First-principles data

rev-vdW-DF2 predicts that AlH(Me-amd) adsorbed on Al-terminated NiAl(100) (Me-amd: N,N'-dimethylacetamidinate) has a shortest bond from adsorbate Al to surface Al of 2.52 angstrom, a nearest-neighbour N_ads–Al_surf distance of 1.99 angstrom, a nearest-neighbour C_ads–Al_surf distance of 2.04 angstrom, an internal Al-N bond length of the adsorbate of 1.97 angstrom, a longest intra-adsorbate C-N bond length of 1.56 angstrom and an internal Al-C bond length of the adsorbate of 2.52 angstrom.

rev-vdW-DF2 predicts that AlH3(N(CH3)3) adsorbed on Al/Rh-terminated RhAl(110) precovered with 15.8 Al per nm² (1.01 nm² cell) (remark: the surface itself rearranges; an adsorbed state may be short-lived) has a shortest bond from adsorbate Al to surface Al of 2.75 angstrom, a nearest-neighbour H_ads–Al_surf distance of 1.72 angstrom, an internal Al-N bond length of the adsorbate of 2.15 angstrom, an internal C-N bond length of the adsorbate of 1.48 angstrom and a longest intra-adsorbate Al-H bond length of 1.80 angstrom.

rev-vdW-DF2 gives Al(N(CH3)3) adsorbed on Al-terminated Ni2Al3(10-11) a shortest bond from adsorbate Al to surface Al of 2.60 angstrom, an internal Al-N bond length of the adsorbate of 2.10 angstrom and an internal C-N bond length of the adsorbate of 1.48 angstrom.